Calculated properties

gaseous YCp2(SH) (name: bis(cyclopentadienyl)(sulfanyl)yttrium) was studied in ωB97M-V without VV10//ωB97X-D3(BJ) (remark: not checked against measurements), where its orientationally averaged static electronic polarizability equals 24.0 Å^3.
gaseous PdF(hfac) (name: fluoro(hexafluoroacetylacetonato)palladium) was studied in ωB97M-V without VV10//ωB97X-D3(BJ) (remark: not checked against measurements), where its orientationally averaged static electronic polarizability equals 15.8 Å^3.
Within ωB97M-V without VV10//ωB97X-D3(BJ), gaseous Ru(CO)2(tBu-dad) (name: dicarbonyl(1,4-di-tert-butyl-1,4-diazabutadiene)ruthenium) (remark: not checked against measurements; a ground state's spin is unsure) is found to have an orientationally averaged static electronic polarizability of 31.4 Å^3.